DFT results

At the LDA level, a Sn dopant on a Mg site (SnMg) in MgNiN (space group P4₂/mmc, tetragonal) (1 in 8) (remark: doubtful: it includes the strain energy of another functional's geometry) shows an energy of substitution of 2.64 eV.
At the PBEsol level, an Ir dopant on a Nb site (IrNb) in C15 NbCo₂ (1 in 8) shows an energy of substitution of -0.28 eV.
At the r2SCAN+SOC level, a Ge dopant on an Al site (GeAl) in V-phase Sc₂AlSi₂ (1 in 6) shows an energy of substitution of 0.99 eV.
According to PBEsol, Ag substituting for Ge in ZrGeO4 (space group I41/a) (1 in 4) has an energy of substitution of 7.34 eV.
At the PBEsol+D3(BJ) level, an I dopant on a Se site (ISe) in Bi₃SbSeTe₅ (space group R3m, rhombohedral) (1 in 4) (remark: doubtful: it includes the strain energy of another functional's geometry) shows an energy of substitution of 0.12 eV.
According to r2SCAN+D3(BJ), a P dopant on a Bi site (PBi) (3-fold site) in smirnite (Bi₂TeO₅) (1 in 8) has an energy of substitution of -0.83 eV.
At the PBEsol level, a Zr dopant on a Ta site (ZrTa) in tantalum monoarsenide (TaAs) (space group I4₁md, tetragonal) (1 in 18) (remark: doubtful) shows an energy of substitution of -0.99 eV.
At the MS-B86bl level, Si substituting for Ge in Ag2GeTe3 (space group Cc) (1 in 6) (remark: doubtful: it includes the strain energy of another functional's geometry) shows an energy of substitution of 0.09 eV.